Calculated properties

When Sr2SnNbO6 (P4/mmm) is calculated with BLYP, the formation energy is -2.62 eV/atom. We ran GGA-PBE on Sn2SSe (Fd-3m) and found that its formation energy is -0.42 eV/atom. We ran RPBE on AlMoCo6 (P4/mmm) (remark: doubtful: it includes the strain energy of another functional's geometry) and found that its formation energy is -0.09 eV/atom. We ran TPSS on NaBaHfBiO6 (F-43m) (remark: doubtful: it includes the strain energy of another functional's geometry) and found that its formation energy is -2.28 eV/atom. We ran LAK on Cd4Sb2O (I4/mmm) (remark: doubtful: it includes the strain energy of another functional's geometry) and found that its formation energy is -0.28 eV/atom. When InAlS3 (R-3c) is calculated with PBE+D3(BJ) (remark: doubtful: it includes the strain energy of another functional's geometry), the formation energy is -0.85 eV/atom. We ran GGA-PBEsol on CaVCl5 (C2/c) and found that its formation energy is -1.72 eV/atom. We ran PET-MAD-S 1.6 (machine-learned potential) on rock-salt NaBr (Fm-3m) and found that its formation energy is -1.91 eV/atom. As measured, it has a formation enthalpy of -1.8729 eV/atom (single crystal, 298.15 K, solution calorimetry).